FeTi2S4 in C2/m, (001) surface, 5.1 Å film
functional: vdW-DF-C09
remark: doubtful: it includes the strain energy of another functional's geometry
surface energy per unit area: 1.91 J/m²

hexagonal NbP(11$\bar{2}$0) surface in P$\bar{6}$m2, film 6.6 angstroms in thickness
functional: MS2
remark: doubtful: it includes the strain energy of another functional's geometry
surface energy per unit area: 2.54 J/m²